Calculated properties

CaSn7 [Fm-3m] was studied in r2SCAN meta-GGA, where its elastic stiffness constant C11 equals 64.7 GPa, its elastic stiffness constant C12 equals 42.8 GPa and its elastic stiffness constant C44 equals 22.6 GPa.
Li4ZrTiO6 [C2] was studied in r2SCAN shifted to the HSE06 gap, where its threshold energy for direct absorption of 1 per micrometer equals 5.30 eV, its calculated onset–gap separation (E_onset − E_gap) equals 0.25 eV, its threshold energy for direct absorption of 10 per micrometer equals 5.47 eV, its α_dir(589 nm) equals 0.00 per μm and its ideal PCE at 0.5 μm absorber thickness (direct transitions only) equals 0.0 %.